First-principles data

PBEsol+DMFT run on HfVSn (I4/mmm) finished: calculated energy gap = 0.00 eV
HSE06+D3(BJ) run on AlSbSe3 (C2/m) finished: formation energy = -0.51 eV/atom
evGW0@PBEsol run on hafnium oxide (HfO2) (Pmn2_1) finished: calculated energy gap = 5.82 eV; vs observed: HfO2 (phase not stated): band gap 6.0 eV (gate oxide)
HSE06 run on NaAg4Br5 (I4/mmm), in the unit cell of NaAg4Cl5 finished: calculated energy gap = 2.25 eV
rVV10 run on SnGeSeTe (P2_1/m), +2% [010] uniaxial strain, lateral dimensions fixed finished: strain energy per atom = 2.205 meV per atom, uniaxial normal stress (compression negative) = 1.155 GPa
PBEsol run on Li6Ag2B (Fm-3m) (remark: without LO-TO splitting) finished: highest-frequency Γ mode without LO–TO splitting = 582 cm-1
HSEsol run on Zr3FeZn2 (P4/mmm) (remark: doubtful: the run may have ended in a false, metastable or unconverged electronic or spin state) finished: lowest optical phonon frequency at Γ (imaginary shown as negative) = -169.8 cm-1
PET-OMat-S (machine-learned potential) run on BaRh2Cd (R-3m) finished: formation energy = -0.15 eV/atom
HSE06 run on ScAlN2 (P4/mmm), under 4.5 GPa finished: calculated energy gap = 1.78 eV
PBEsol run on Fr2ZnF4 (I4/mmm) finished: bulk modulus B0 = 29 GPa
PET-OMAD-S (machine-learned potential) run on BaCaCdAg (Amm2) finished: bulk modulus B0 = 23 GPa
HISS run on Ba2CuO3 (Immm) finished: DOS near EF (about ±0.4 eV) = 0.086 states/eV per atom